When CuGdCaSeS2 (Cmcm) is calculated with r²SCAN, the Cu–S nearest-neighbor distance is 2.30 Å, the Cu–Se nearest-neighbor distance is 2.47 Å, the Gd–S nearest-neighbor distance is 2.76 Å and the Ca–S nearest-neighbor distance is 2.93 Å. We ran r²SCAN on Pt4Ca2Ge3P (P-4m2) and found that its Pt–Ge nearest-neighbor distance is 2.46 Å, its Pt–P nearest-neighbor distance is 2.46 Å and its Ca–Ge nearest-neighbor distance is 3.21 Å. When BiPd12Mn3 (P4/mmm) is calculated with r²SCAN, the Mn–Pd nearest-neighbor distance is 2.74 Å, the Pd–Pd nearest-neighbor distance is 2.75 Å and the Pd–Bi nearest-neighbor distance is 2.80 Å. When Ca3PbS4 (Pmmm) is calculated with r²SCAN, the Ca–S nearest-neighbor distance is 2.82 Å and the Pb–S nearest-neighbor distance is 2.89 Å.